First-principles data

lithium chloride monoammoniate (Cmc21)
functional: vdW-DF-cx
volume: 11.9 Å³/atom

MnFeAs (P-62m)
functional: r²SCAN
root-mean-square Fermi velocity: 2.58 10⁵ m/s
excess of the majority spin's squared plasma frequency over the minority's: 0.0 eV²

K2HgSiS4 (I-4), gap: HSE06, wavelength: 1064, thickness: 500
functional: PBE
calculated Kane energy of the transition across the least direct gap: 1.12 eV

Cs3LiAg2Te3 (P3m1)
functional: r2SCAN+rVV10
static permittivity: 8.3

CaPd2Al2 (I4/mmm), wavelength: 633, thickness: 10
functional: PBEsol, from the optical spectrum
plasma energy of the free electrons: 5.82 eV

Li4AgH3 (R-3m)
functional: r²SCAN
width of the clear window above the lowest plasmon: 0.64 eV
width of the hyperbolic range of photon energy: 0.79 eV
chroma C*: 43
lightness L*: 76
redness a*: 2
yellowness b*: 43

Ba2CuScO4 (P4/mmm)
functional: PBEsol, harmonic
lowest optical phonon at Γ (negative if imaginary) by PBEsol: 76 cm⁻¹
highest phonon at Γ without the LO shift by PBEsol: 684 cm⁻¹
lowest phonon among the waves that double the cell (negative if imaginary) by PBEsol: 25 cm⁻¹
most imaginary phonon (negative, or 0 if there is none) by PBEsol: 0 cm⁻¹
top of the phonon spectrum by PBEsol: 744 cm⁻¹
mean phonon frequency by PBEsol: 259 cm⁻¹

CuInCl2 (I-4m2)
functional: r²SCAN
density: 4.41 g/cm³
energy above competing phases: 193 meV/atom
cohesive energy: 2.98 eV/atom